Simulation summary

## Ca3Pt2 in C2/m
r2SCAN meta-GGA results
magnetic moment: 0.0 μB/atom

## geikielite (MgTiO3) in R-3
r2SCAN meta-GGA results
magnetic moment: 0.0 μB/atom

## Y3Ir3Si in C2/m
r2SCAN meta-GGA results
magnetic moment: 0.0 μB/atom

## Gd2O2(SeO4) in C2/c
r2SCAN meta-GGA results
magnetic moment: 0.0 μB/atom

## Na3Hf3W8N16 in P-3m1
r²SCAN+rVV10 results
magnetic moment: 0.0 μB/atom

## BaCa2P2 in P-3m1
LAK results
magnetic moment: 0.0 μB/atom

## MgInSnAs3 in Imm2
r²SCAN+rVV10 results
magnetic moment: 0.0 μB/atom

## YRu4Ge2 in P4_2/mnm
r2SCAN meta-GGA results
remark: the magnetic order is undecided
magnetic moment: 0.0 μB/atom

## Y2TeSe in P6_3/mmc
r²SCAN+rVV10 results
magnetic moment: 0.0 μB/atom

## GaAlIr2Te8 in P2/m
r²SCAN+D4 results
magnetic moment: 0.0 μB/atom

## BaY2Sc2Ru2Sn in Cmcm
r²SCAN+rVV10 results
magnetic moment: 0.0 μB/atom

## stannite Cu2CdSnS4
r²SCAN+rVV10 results
magnetic moment: 0.0 μB/atom

## Zn7Ge(SH)12Cl4 in C2
r2SCAN meta-GGA results
magnetic moment: 0.0 μB/atom

## Al8Sn5N8 in P3m1
r2SCAN meta-GGA results
magnetic moment: 0.0 μB/atom

## Fe2WAl in Fm-3m
r2SCAN meta-GGA results
magnetic moment: 0.0 μB/atom

## Ca15PtSn16O48 in P1
B3LYP results
magnetic moment: 0.0 μB/atom

## P2S7 in P-1
r²SCAN+D4 results
magnetic moment: 0.0 μB/atom

## KHf20Ta6C24Se4 in P2/m
r2SCAN meta-GGA results
magnetic moment: 0.0 μB/atom

## delta-MoC
r2SCAN meta-GGA results
magnetic moment: 0.0 μB/atom

## Zn15PtTe16 in I-42m
r²SCAN+rVV10 results
magnetic moment: 0.0 μB/atom

## MgCdS2 in R-3m
r2SCAN meta-GGA results
magnetic moment: 0.0 μB/atom

## Ni3PtN in Pm-3m
r2SCAN meta-GGA results
remark: the magnetic order is undecided
magnetic moment: 0.3 μB/atom

## Mg31SnTe24S8 in Cm
HSEsol results
magnetic moment: 0.0 μB/atom

## LiAuGa2O4 in P-3m1
r2SCAN meta-GGA results
magnetic moment: 0.0 μB/atom